With PBEsol, we obtain for NaHZnSiO4 [P212121] (+0.75% biaxial strain in the (100) plane) an electron band mass of 0.44 m0.
Calculations on monoclinic AlGaO$_3$ [No. 12] (-1.6% uniaxial strain along [100]) with PBEsol yield an electron band mass of 0.31 m0.
With LDA, we obtain for Ga3PAs2 [Cc] an electron band mass of 0.05 m0.
With r2SCAN, we obtain for Sc$_3$LuLa$_4$O$_{12}$ [No. 2] (+1% uniaxial strain along [001]) an electron band mass of 1.46 m0.
With PBEsol, we obtain for cubic perovskite potassium germanium iodide (remark: doubtful: the gap is so narrow that the bands may be inverted) an electron band mass of 0.06 m0.
With PBE, we obtain for hafnium silicate [No. 141] (+1.2% uniaxial strain along [100]) (remark: doubtful) an electron band mass of 2.73 m0.
Calculations on Sn3N4 [P31c] with PBE yield an electron band mass of 0.10 m0.
With r2SCAN, we obtain for AlIn$_3$N$_4$ [No. 6] (-1.5% biaxial strain in the (100) plane) an electron band mass of 0.11 m0.